{"compound": "orthorhombic ordered Cd0.25Zn0.75O", "space_group": "Pmn2_1", "system": "(230) surface", "method": "DFT-r2SCAN", "γ_surf [J m⁻²]": 1.08}
{"compound": "tetragonal ordered Cd0.5Zn0.5SiP2", "space_group": "I-4", "method": "DFT-r2SCAN", "B0 [GPa]": 88}
{"compound": "tetragonal NbTe8Zr", "space_group": "P4/mcc", "method": "r2SCAN+rVV10", "formation energy per atom [eV/atom]": -0.51}
{"compound": "hexagonal Bi7O9Rb3Te3", "space_group": "P6_3", "method": "DD-RSH-CAM with r2SCAN's spin-orbit coupling", "theoretical Eg [eV]": 2.26}